Calculated properties

With RPBE//r2SCAN+rVV10, we obtain for the ligand transfer F* + Zn(CH3)2 → CH3* + ZnF(CH3), which hands CH3 to a top Al atom (originally bonded to 2 O and 2 F) on amorphous Al$_{2}$O$_{3}$ with 7.2 F/nm² (surface unit cell of 1.11 nm²) (remark: r2SCAN+rVV10 missed its lab check on barriers; a more strongly bound state lies off this path; one patch of a glass that a learned potential made; the surface is metastable, as it has a lower form) an overall barrier (largest rise from any state to a later one, desorption included) of 0.77 eV.
With RPBE on r2SCAN+rVV10 geometries, we obtain for a shorted capacitor of polar (Pca21) HfO2 (001) between Ti-ended TiN(111) electrodes (8 cation planes thick, rock-salt TiN strained to fit the film, abrupt single-domain model, polarization counted from cubic fluorite, with 1/2 O removed for each outermost cation at its top interface, polarized away from the top interface) (remark: not checked against measurements) a shift of the top interface's electron barrier from the stoichiometric interface's of 0.08 eV.
With LAK ΔSCF on r2SCAN geometries, we obtain for an In atom (neighbours O at 2.16, 2.19, 2.19 and 2.20 Å; H at 1.82 Å; nearest metal Ga at 3.37 Å; 1.82 Å from the defect) at interstitial H (charge -1; as H on metal; nearest metals In at 1.8 Å, Zn at 2.2 Å, In at 2.8 Å, In at 3.2 Å and In at 3.2 Å) in a-In–Ga–Zn–O with cation ratio In:Ga:Zn = 10:1:1 (remark: not checked against measurements; a learned potential made the glass; usually not the lowest form at this charge; includes a lasting rearrangement of the glass; without the cell's charged background, about 0.2 eV higher per unit of positive charge) a core-level In 3d binding-energy shift (relative to its element's mean in the defect-free film) of 0.07 eV.
With DFT (PBEsol), we obtain for an ordered alloy with Sn on 1 of 16 Ge sites in Ge in Fd-3m (neutral Ge15Sn cell of symmetry R3m) a mean lattice constant a (of the host's cell) of 5.734 Å.
With rev-vdW-DF2, we obtain for the dissociation of adsorbed SiHCl$_{3}$ into adsorbed SiHCl$_{2}$ and adsorbed Cl on the Si-terminated (011) surface of IrSi (b < a < c setting) precovered with 5.1 F per nm² (1.57 nm² surface supercell) (remark: this method missed its lab check on clean surfaces' barriers; the saddle has no imaginary mode on a rigid slab; the saddle is mainly another motion than the bond's breaking) an activation barrier from the adsorbed reactant of 0.94 eV, a reverse activation barrier from the separately adsorbed products of 1.57 eV and an energy of the transition state relative to the gas-phase reactant of 0.47 eV.
Calculations on the first transition state in the aqueous cleavage of the Ga-O bond of Ga(OH)2(H2O)-OGa(OH)2(H2O) (a cluster model of Ga2O3) by F⁻ (3 further explicit waters, etchant at 1 mol/L, a path on which the metal first binds the new group; at this point: Ga-F forms) with B3LYP-D4/C-PCM yield a magnitude of the imaginary frequency of 86 cm-1 and an angle between the forming bond and the bond to the leaving group of 67 degrees.
Calculations on Sb at the N position in aluminium nitride (charge +2, spin 1, about Cs symmetry, nucleus: Al with 3 N at 1.85 to 1.86 Å and 1 Sb at 2.44 Å, 2.44 Å from the atom with the most spin) with PBEsol on HSE06 geometries (remark: the isotropic part lacks core polarization) yield an isotropic ²⁷Al hyperfine coupling a of -4.39 MHz and an axial ²⁷Al hyperfine coupling b (A∥ = a + 2b) of 1.78 MHz.
With LAK on r2SCAN geometries, we obtain for a Zn atom (bonded to 4 O; 3.36 Å from the defect) at an O vacancy holding one H (charge -1; as H on metal; the missing O was bonded to 2 Ga and 1 Zn; nearest metals Zn at 1.7 Å, Ga at 1.7 Å, Ga at 2.1 Å, Zn at 3.4 Å and Ga at 3.5 Å) in amorphous Ga-Zn oxide (Ga:Zn = 1:1) (remark: such values missed their lab check; a learned potential made the glass; metals trap two of the electrons) a quadrupole coupling C_Q of ⁶⁷Zn of 27.6 MHz.
With ωB97M-V without VV10//ωB97X-D3(BJ), we obtain for gaseous Cr(C2H4)(CO)5 (name: pentacarbonyl(ethylene)chromium) a dipole moment of 2.45 D.
Calculations on an H atom (neighbours Ga at 1.61 Å (which has 3 O), Ga at 1.79 Å (4 O); nearest O at 2.48 and 2.49 Å) at an O vacancy with one H 3.1 Å away (charge 0; as H on metal; the missing O was bonded to 2 Ga and 1 Zn; the metals nearest to the vacant site are In at 1.9 Å, Zn at 2.2 Å, Ga at 2.7 Å, In at 3.0 Å and Ga at 3.1 Å) in a-In–Ga–Zn–O with cation ratio In:Ga:Zn = 1:1:2 with LAK on r2SCAN geometries (remark: a learned potential made the glass; it may ionize in a larger cell; this form is never the stable one in HSE06) yield a net s spin on the atom (in its PAW sphere) of 0.001 electrons.
With HSE06 ΔSCF on r2SCAN+rVV10 geometries, we obtain for a Si atom (in Cl3Si; bonded to 3 Cl, and to O of the surface) of the adsorbed product of the step Si2Cl6 → SiCl3* + SiCl3* (SiCl3 = trichlorosilyl) on clean MgO(100) (areal coverage of 0.71 per square nanometer) (remark: its lab check passed, but had no case like this; the product may have lower forms) a core-level Si 2p3/2 binding energy (from the vacuum level of the adsorbate-free surface, calibrated to one measured line) of 108.29 eV.
With DFT-LDA, we obtain for P42/nmc-phase Hf$_{0.5}$Zr$_{0.5}$O$_{2}$ with 3.12% O-site vacancies left uncompensated (on a (001) polar-phase template at -2% epitaxial strain, in its own energetically favored orientation, one Hf$_{16}$Zr$_{16}$O$_{62}$ quasirandom configuration) (remark: not checked against measurements) a shortest edge of the pseudocubic cell of 4.898 Å, a middle edge of the pseudocubic cell of 5.091 Å and a longest edge of the pseudocubic cell of 5.113 Å.
Calculations on Sn at the Si position complexed with P at the Si position in α-quartz silicon(IV) oxide in P3$_{2}$21 (charge 0, spin 1/2, about C1 symmetry, nucleus: P with 4 O at 1.49 to 1.55 Å, part of the defect, 3.19 Å from the atom with the most spin) with PBEsol on HSE06 geometries (remark: the isotropic part lacks core polarization; in a test radical the isotropic part was over 25% off the all-electron value) yield an isotropic ³¹P hyperfine coupling a of 8.76 MHz and an axial ³¹P hyperfine coupling b (A∥ = a + 2b) of 3.51 MHz.
With r2SCAN ΔSCF on r2SCAN+rVV10 geometries, we obtain for a Cl atom (in Cl3Si; bonded to Si, and to Ru of the surface; one of 4 alike) of the adsorbed product of the step Si2Cl6 → SiCl3* + SiCl3* (SiCl3 = trichlorosilyl) on O-precovered Ru(0001) (0.25 ML, hcp sites, 2×2) (areal coverage of 0.99 per square nanometer) (remark: its lab check passed, but had no case like this; the product may have lower forms) a core-level Cl 2p3/2 binding energy (from the Fermi level, calibrated to one measured line) of 199.43 eV.
Calculations on a Ga atom (neighbours O at 1.84, 1.86, 1.94, 2.11 and 2.17 Å; nearest metal Ga at 2.87 Å; 3.05 Å from the defect) at an O vacancy (charge +2; the missing O was bonded to 1 In and 2 Ga; nearest metals In at 2.4 Å, Ga at 2.4 Å, Zn at 2.7 Å, Zn at 2.8 Å and Zn at 3.0 Å) in a-In–Ga–Zn–O with cation ratio In:Ga:Zn = 1:2:1 with LAK on r2SCAN geometries (remark: such values missed their lab check; a learned potential made the glass) yield a quadrupole coupling C_Q of ⁷¹Ga of 17.7 MHz and a field-gradient asymmetry η of 0.29.
Calculations on an interstitial N atom complexed with Ti at the Hf position in monoclinic hafnium(IV) oxide (net magnetization 0 μB (q = +1), 1 μB (q = 0), metastable geometry for q = 0) with HISS (remark: one charge is never the lowest (negative U); such values missed their lab check) yield a vertical emission energy if radiative (electron capture at charge +1) of 1.75 eV and a vertical photoionization energy (electron release from charge 0) of 3.84 eV.